Calculated properties

## YTi2S4I in P4/mmm, #123
PET-OMAD-S (machine-learned potential) results
elastic constant C44: 12.71 GPa
Poisson's ratio (Hill average): 0.301
longitudinal speed of sound in a polycrystal: 5.125 km/s
transverse speed of sound in a polycrystal: 2.732 km/s
elastic Debye temperature: 312.3 K

## AuNiBi2 in P-3m1, #164
SevenNet-l3i5 (machine-learned potential) results
elastic constant C44: 22.12 GPa
Poisson's ratio (Hill average): 0.389
longitudinal speed of sound in a polycrystal: 2.947 km/s
transverse speed of sound in a polycrystal: 1.256 km/s
elastic Debye temperature: 148.8 K

## La3Pd2CuAl3 in P-62m
MACE-MPA-0 (machine-learned potential) results
elastic constant C44: 44.49 GPa
Poisson's ratio (Hill average): 0.312
longitudinal speed of sound in a polycrystal: 3.968 km/s
transverse speed of sound in a polycrystal: 2.075 km/s
elastic Debye temperature: 245.4 K

## InAlPSb in P3m1
PET-OMAD-S (machine-learned potential) results
elastic constant C44: 22.32 GPa
Poisson's ratio (Hill average): 0.315
Vickers hardness (empirical estimate): 3.603 GPa
longitudinal speed of sound in a polycrystal: 4.414 km/s
transverse speed of sound in a polycrystal: 2.295 km/s
elastic Debye temperature: 254.9 K

## Hg3Zn2Te5 in R3m, #160
SevenNet-0+D3(BJ) (machine-learned potential) results
elastic constant C44: 8.15 GPa
Poisson's ratio (Hill average): 0.406
longitudinal speed of sound in a polycrystal: 2.790 km/s
transverse speed of sound in a polycrystal: 1.108 km/s
elastic Debye temperature: 117.6 K

## Co2Ni2Cu3 in R-3m, #166
SevenNet-0 (machine-learned potential) results
elastic constant C44: 37.51 GPa
Poisson's ratio (Hill average): 0.373
longitudinal speed of sound in a polycrystal: 5.350 km/s
transverse speed of sound in a polycrystal: 2.405 km/s
elastic Debye temperature: 360.6 K

## Sc2Pd3Al in P-3m1, #164
PET-OMat-S (machine-learned potential) results
elastic constant C44: 13.91 GPa
Poisson's ratio (Hill average): 0.406
longitudinal speed of sound in a polycrystal: 4.625 km/s
transverse speed of sound in a polycrystal: 1.840 km/s
elastic Debye temperature: 241.7 K

## BaScZn2 in P4/mmm
PET-OMAD-S (machine-learned potential) results
elastic constant C44: 23.33 GPa
Poisson's ratio (Hill average): 0.282
longitudinal speed of sound in a polycrystal: 3.620 km/s
transverse speed of sound in a polycrystal: 1.994 km/s
elastic Debye temperature: 230.4 K

## YAuCuSi2 in I-4m2, #119
PET-OMAD-S (machine-learned potential) results
elastic constant C44: 67.08 GPa
Poisson's ratio (Hill average): 0.293
longitudinal speed of sound in a polycrystal: 4.942 km/s
transverse speed of sound in a polycrystal: 2.672 km/s
elastic Debye temperature: 348.1 K

## SrCa2PSb in P4mm, #99
r2SCAN results
elastic constant C44: 12.20 GPa
Poisson's ratio (Hill average): 0.262
longitudinal speed of sound in a polycrystal: 4.121 km/s
transverse speed of sound in a polycrystal: 2.340 km/s
elastic Debye temperature: 236.6 K

## KRbPt2F12 in R-3m
PET-MAD-S 1.6 (machine-learned potential) results
elastic constant C44: 5.15 GPa
highest zone-centre vibration of the computed cell: 626.3 cm⁻¹
energy of mixing from RbPtF6 and KPtF6 in the R-3m structure: 0.866 meV/atom
Poisson's ratio (Hill average): 0.314
longitudinal speed of sound in a polycrystal: 2.626 km/s
transverse speed of sound in a polycrystal: 1.367 km/s

## AgBS2 in I-42d, #122
MACE-MPA-0 (machine-learned potential) results
elastic constant C44: 15.17 GPa
highest zone-centre vibration of the computed cell: 545.0 cm⁻¹
Poisson's ratio (Hill average): 0.386
longitudinal speed of sound in a polycrystal: 4.891 km/s
transverse speed of sound in a polycrystal: 2.107 km/s
elastic Debye temperature: 280.2 K